DFT results

- free-standing (011) slab of monoclinic (P21/c) HfO₂ with 8 cation layers, under +1.5% biaxial strain, clean surfaces: r2SCAN+rVV10 (remark: not checked against measurements) xx component of the bulk stress tensor at equal strain (x along the 5.16 Å in-plane cell vector, positive for tension) 4.92 GPa, bulk in-plane stress normal to the 5.16 Å cell axis at the film's strain (negative if compressive) 4.93 GPa, magnitude of the in-plane shear stress along the 5.16 Å cell edge in the bulk crystal at the same strain 0.59 GPa, surface stress along the 5.16 Å cell edge (tensile positive) -2.64 N/m, surface stress perpendicular to the 5.16 Å cell edge (tensile positive) 1.31 N/m, shear surface stress abs(f12) (axis 1 along the 5.16 Å lattice vector) 0.39 N/m